Within SOGGA11, ZnPdNiIn (space group F-43m) is found to have a formation energy of -0.32 eV per atom. ZnCN2 (space group R-3m) was studied in PET-MAD-S 1.6 (machine-learned potential), where its lowest optical phonon at the zone centre (negative if imaginary) equals 163.1 cm⁻¹.